{"compound": "diamond cubic Si", "space_group": "Fd-3m", "system": "Ru on Si's site, neutral", "method": "r2SCAN meta-GGA", "distance from Ru to Si (the 4 nearest Si) [Å]": 2.32, "stretching force constant between Ru and Si (the 4 nearest Si) [eV/Å²]": 10.1}
{"compound": "zinc-blende GeSi", "space_group": "F-43m, No. 216", "system": "Ru atom occupying a Ge lattice site, ordered structure, neutral charge state", "method": "HSE06 hybrid DFT", "remark": "from a small supercell, whose images affect the defect strongly", "distance from Ru to Si (the 4 nearest Si) [Å]": 2.32, "stretching force constant between Ru and Si (the 4 nearest Si) [eV/Å²]": 9.9}